{"compound": "LaRhAs", "space_group": "I41md", "system": "-2.25% biaxial strain in the (001) plane", "method": "r²SCAN", "DOS near E_F (about ±0.2 eV) [states/eV per atom]": 0.483, "total energy per atom referenced to zero strain [meV/atom]": 7.591, "half-trace of the in-plane stress tensor (compression negative) [GPa]": -2.450}